DFT results

Y2Ti2Co15 (space group R-3m) / DFT (r2SCAN) / energy of formation: -0.12 eV per atom
YCuZnAl (space group F4̄3m) / DFT (r2SCAN) / energy of formation: -0.37 eV per atom